DFT results

6-atom Rh cluster on the bare m-ZrO₂(1̄11) surface, lowest heaped or upright form; r²SCAN+rVV10; smallest Rh-Rh separation within the cluster 2.45 Å; shortest adsorbate–O(surface) distance 2.06 Å; net atomic charge summed over the cluster, Bader method 0.21 e; μ_spin(cluster), Hirshfeld 3.9 μB; cluster adhesion energy referenced to the unrelaxed gas-phase cluster in its supported shape (positive means bound) 7.82 eV